Computed values

crystal	space group	case	theory	remark	result
SiC (silicon carbide)	F-43m	Al_Si substitutional defect in the Si core of a pure-edge Lomer dislocation, Burgers vector 1/2⟨110⟩, line along ⟨110⟩, glide plane (001), core structure: 5/7 ring, one defect per 12.3 Å of line	r²SCAN	the crystal between the cell's cores is strongly sheared	distance from Al to its nearest atom (in the bulk, charge -1) 1.97 Å; Löwdin charge of Al (in the bulk, charge -1) 0.82 e
Zr (zirconium)	P63/mmc	aluminum on the zirconium site at the prism-plane a-type edge dislocation, dislocation with 1/3⟨11-20⟩ Burgers vector on the (1-100) slip plane, line sense along [0001], supercell length 10.2 Å per defect along the line	PBEsol	-	distance from Al to its nearest atom (in the bulk) 3.08 Å; Löwdin charge of Al (in the bulk) -0.56 e
InP	F-43m	Al on In's site at the P core of the 30° Shockley partial, Burgers vector 1/6⟨112⟩, line along ⟨110⟩, glide plane (111), core structure: glide set, with its core atoms paired along the line, one defect per 16.7 Å of line	r²SCAN	-	distance from Al to its nearest atom (in the bulk, charge 0) 2.40 Å; Löwdin charge of Al (in the bulk, charge 0) 0.41 e; relaxation volume (in the bulk, charge 0) -12.1 Å³
C (carbon)	Fd-3m	Al dopant at an C lattice site, 1/2⟨110⟩{001} Lomer edge dislocation,, Burgers vector 1/2⟨110⟩, line along ⟨110⟩, glide plane (001), core structure: 5/7 ring, one defect per 10.1 Å of line	r²SCAN	the crystal between the cell's cores is strongly sheared	distance from Al to its nearest atom (at the core, charge -1) 1.86 Å; Löwdin charge of Al (at the core, charge -1) 0.94 e; distance of its best site from the core's centre (charge -1) 1.4 Å; excess Voronoi volume of its best site in the clean core (charge -1) 29.4 %